We ran TASK on r2SCAN+rVV10 geometries on O-doped 2H-MoTe2 (P63/mmc, 6.25% of Te sites substituted, 1.6×10²¹ cm⁻³) (bulk layered host at its undoped r2SCAN+rVV10 lattice constants, regularly spaced neutral dopants, without spin-orbit effects) (remark: not checked against measurements) and found that its calculated Eg (undoped host) is 1.085 eV. When AlP (F-43m) with O on 6.25% of the P sites (1.5×10²¹ cm⁻³) (periodic array of neutral dopants, at the undoped r2SCAN lattice, site symmetry 3m, no spin-orbit coupling) is calculated with DFT (r2SCAN) (remark: not checked against measurements), the calculated Eg (undoped host) is 1.933 eV.